{"formula": "an extra In atom in amorphous Ta40W35Si25", "case": "relaxed from the largest voids, mean over sites", "xc": "r2SCAN meta-GGA", "remark": "this method missed its lab check; a learned potential made the glass; some hops end in hardly any well; an estimate, as the glass settled further at some sites; single hops understate the barrier to diffusion", "saddle-point energy of the lowest-barrier hop relative to bulk In [eV]": 3.72}
{"formula": "single interstitial Bi atom in a-Ru72B28", "case": "relaxed from the largest voids, mean over sites", "xc": "PBEsol on r2SCAN geometries", "remark": "not checked against measurements; a learned potential made the glass; some hops end in hardly any well", "saddle-point energy of the lowest-barrier hop relative to bulk Bi [eV]": 4.87}
{"formula": "single interstitial Zn atom in a-Ru80P20", "case": "relaxed from the largest voids, mean over sites", "xc": "PBEsol on r2SCAN geometries", "remark": "not checked against measurements; a learned potential made the glass; some hops end in hardly any well", "saddle-point energy of the lowest-barrier hop relative to bulk Zn [eV]": 1.82}